DFT results

When the 99Ru Mössbauer spectrum of Hf2NbRu5B2 in P4/mbm is calculated with DFT (r2SCAN), the mean isomer shift against Ru metal is -0.14 mm/s.
We ran DFT (r2SCAN) on the Mössbauer signal from 99Ru nuclei in Ru7IrO16 in No. 71 and found that its mean isomer shift against Ru metal is -0.25 mm/s.
When the Mössbauer signal from 99Ru nuclei in ScZr2Ru5Si2 in No. 127 is calculated with DFT (r2SCAN), the mean isomer shift against Ru metal is -0.27 mm/s.
We ran DFT (r2SCAN) on the 99Ru Mössbauer spectrum of V2MnRu5 in I4/mmm and found that its mean isomer shift against Ru metal is 0.10 mm/s.
When the Mössbauer signal from 99Ru nuclei in BaRu3Ge6 in No. 63 is calculated with DFT (r2SCAN), the mean isomer shift against Ru metal is -0.42 mm/s.
We ran DFT (r2SCAN) on the Mössbauer signal from 99Ru nuclei in V4CrRu3 in No. 47 and found that its mean isomer shift against Ru metal is 0.12 mm/s.
When the Mössbauer signal from 99Ru nuclei in Zr5TaRu4 in No. 123 is calculated with DFT (r2SCAN), the mean isomer shift against Ru metal is -0.04 mm/s.
When the 99Ru Mössbauer spectrum of Hf3Ru4Zn in P4/mmm is calculated with DFT (r2SCAN), the mean isomer shift against Ru metal is -0.21 mm/s.